Formula & Case & Functional & Remark & Shortest O-Zr bond distance [angstrom] & Distance from O to its farthest bonded Zr neighbor [angstrom] & O–Mo(ads) bond length [angstrom] \\
\hline
clean monoclinic ZrO2(-111) surface & surface O atom (bonded to 3 Zr, and to Mo of the adsorbate; 0.9 Å below the adsorbate-free surface's top heavy atom) beside intact adsorbed MoO2Cl2, coverage = 0.75/nm2 & r2SCAN+rVV10 & at best metastable, as a reacted form is lower & 2.13 & 2.24 & 2.41 \\